Computed values

ordered Cs₀.₅K₀.₅ (Pm3̄m, cubic) by WC → cell volume per atom 92 Å³/atom
W₂Ni₃Si (P6₃/mmc, hexagonal), -1.5% [0001] uniaxial strain by DFT-PBE → cell volume per atom 12 Å³/atom